Calculated properties

He bound to the Al vacancy in Ni3Al (#221) was studied in r²SCAN+rVV10 on rescaled r²SCAN geometries (remark: not checked against measurements; run without spin, though r2SCAN would give the crystal moments), where its log10 of the vacancy concentration per host atom required to trap 50% of the He at 100 °C equals -37.3, its log10 of the vacancy concentration per host atom required to trap 50% of the He at 400 °C equals -20.7 and its log10 of the vacancy concentration per host atom required to trap 50% of the He at 800 °C equals -13.0. Within r²SCAN+rVV10 on rescaled r²SCAN geometries, He bound to the Si vacancy in CoSi (#198) (remark: not checked against measurements) is found to have a log10 of the vacancy concentration per host atom required to trap 50% of the He at 100 °C of -54.6, a log10 of the vacancy concentration per host atom required to trap 50% of the He at 400 °C of -30.1 and a log10 of the vacancy concentration per host atom required to trap 50% of the He at 800 °C of -18.8. Within r²SCAN+rVV10 on rescaled r²SCAN geometries, He bound to the Si vacancy in Pd2Si (#189) (energetically most favorable Si site) (remark: not checked against measurements) is found to have a log10 of the vacancy concentration per host atom required to trap 50% of the He at 100 °C of -16.1, a log10 of the vacancy concentration per host atom required to trap 50% of the He at 400 °C of -9.3 and a log10 of the vacancy concentration per host atom required to trap 50% of the He at 800 °C of -6.2.